{"formula": "YNi3Si2", "sg": "P6/mmm", "xc": "PBEsol+DMFT", "largest long-lived d-shell local moment in the paramagnetic state [Bohr magnetons]": 0.084, "largest instantaneous d-shell magnetic moment [Bohr magnetons]": 1.001, "effective mass enhancement": 1.207}
{"formula": "Ti5Se4", "sg": "I4/m", "case": "Hf substituting for Ti (7-fold site), 1 in 15", "xc": "PBEsol+DMFT", "largest long-lived d-shell local moment in the paramagnetic state [Bohr magnetons]": 0.248, "largest instantaneous d-shell magnetic moment [Bohr magnetons]": 1.655}
{"formula": "tetragonal CoPtNiAl3 intermetallic", "sg": "No. 123", "xc": "PBEsol+DMFT", "largest long-lived d-shell local moment in the paramagnetic state [Bohr magnetons]": 0.201, "largest instantaneous d-shell magnetic moment [Bohr magnetons]": 1.323}
{"formula": "rhombohedral gold chromium telluride AuCrTe2 (10-10) surface", "sg": "No. 166", "case": "film thickness 3.4 Å", "xc": "PBEsol+DMFT", "largest long-lived d-shell local moment in the paramagnetic state [Bohr magnetons]": 4.101, "largest instantaneous d-shell magnetic moment [Bohr magnetons]": 4.223}